We ran AM05 on PdSe2 (#205) and found that its N(E) within ~0.4 eV of E_F is 0.570 states/eV per atom. When a neutral C-on-N antisite in Y6C2N (C2/m) (36-atom cell) is calculated with HSE06, the N(E) within ~0.4 eV of E_F is 0.500 states/eV per atom. When a neutral lead-site vacancy (VPb) in PbS2Sn (#156) (supercell size: 36 atoms) is calculated with HSE06, the N(E) within ~0.4 eV of E_F is 0.249 states/eV per atom. We ran r2SCAN+rVV10 on Ga substituting for Co in RhCoAl2 (Fm-3m) (1 in 8) and found that its N(E) within ~0.4 eV of E_F is 0.454 states/eV per atom.